Computed values

| Formula | Space group | Case | Method | Result |
|---|---|---|---|---|
| InAl2Sb3 | Imm2 | - | r2SCAN | unit cell dimension a 4.457 angstrom; length of lattice vector b 13.36 angstrom; lattice parameter c 6.303 angstrom; density 4.726 g/cm3; average distance from each atom to its closest neighbor 2.697 angstrom; closest atom–atom distance 2.672 angstrom |
| rhombohedral MnO₆V₂Zr | R3, rhombohedral | Mg atom occupying a vanadium lattice site (site 1 of 2), 1 in every 8 substituted | r2SCAN | unit cell dimension a 5.205 angstrom; lattice parameter c 13.96 angstrom; average nearest-neighbor distance at the 6-coordinate dopant site 2.090 angstrom; atomic volume change ΔΩ/Ω0 -0.327 % |
| Ti8C5 | R-3m | Rh substituting for Ti (3-fold site), 1 in 16 | r2SCAN | unit cell dimension a 6.100 angstrom; lattice parameter c 14.76 angstrom; average nearest-neighbor distance at the 3-coordinate dopant site 2.139 angstrom; atomic volume change ΔΩ/Ω0 -1.257 % |
| orthorhombic CSc₄Se₃ | Cmmm, orthorhombic | - | r2SCAN | unit cell dimension a 7.587 angstrom; length of lattice vector b 10.62 angstrom; lattice parameter c 3.665 angstrom |
| C15 NbCo2 | Fd-3m | Be substituting for Co, 1 in 16 | r2SCAN | unit cell dimension a 6.660 angstrom; average nearest-neighbor distance at the 6-coordinate dopant site 2.304 angstrom; atomic volume change ΔΩ/Ω0 -0.649 % |
| tetragonal Cu₄NiPt₄ | I4/mmm, tetragonal | - | PBEsol | unit cell dimension a 8.014 angstrom; lattice parameter c 3.654 angstrom; density 15.47 g/cm3; average distance from each atom to its closest neighbor 2.602 angstrom; closest atom–atom distance 2.581 angstrom |
| RbZn2BO3Br2 | R32 | Ga substituting for Zn, 1 in 8 | HSE06 | unit cell dimension a 4.967 angstrom; lattice parameter c 30.55 angstrom; average nearest-neighbor distance at the 3-coordinate dopant site 1.978 angstrom; atomic volume change ΔΩ/Ω0 1.437 % |
| trigonal Se₁₀Sn₂TiZr₂ | P3m1, trigonal | Sb atom occupying a Sn lattice site (site 1 of 2), 1 in every 6 substituted | r²SCAN+D3(BJ) | unit cell dimension a 3.763 angstrom; lattice parameter c 30.83 angstrom; average nearest-neighbor distance at the 6-coordinate dopant site 2.740 angstrom; atomic volume change ΔΩ/Ω0 0.168 % |